| crystal | space group | method | volume [Å³ per atom] |
|---|---|---|---|
| NdRu₂CP | Cmcm | SevenNet-0 (machine-learned potential) | 15 |